DFT results

[r2SCAN+rVV10] amorphous HfO₂ with 6.7×10¹⁴ OH/cm², reaction SiMe3Cl → SiMe3* + Cl* (SiMe3Cl = chlorotrimethylsilane), 1.19 nm² supercell (remark: one patch of a glass that a learned potential made): transition-state Bader charge of the reacting Hf atom = 2.68 e, transition-state Bader charge of the reacting O atom = -1.37 e, transition-state Bader charge of the reacting Si atom = 2.95 e, transition-state Bader charge of the reacting Cl atom = -0.77 e
[ωB97X-D3(BJ)] transition state of the gas-phase reaction HfCpCl3 + Si(OH)(OSiH3)3 → Hf(OSi(OSiH3)3)Cl3 + CpH, singlet path; second reactant: a molecular model of a lone silanol; surface modeled: silica (remark: another of the model's groups binds in the highest saddle, which may lie too low): length of the breaking Hf–C bond = 2.51 Å, Hf-C Mayer bond order (breaking bond) = 0.76, length of the breaking H–O bond = 1.24 Å, H-O Mayer bond order (breaking bond) = 0.36, Hf-O distance (forming bond) = 2.08 Å, Hf–O Mayer bond order (forming bond) = 0.66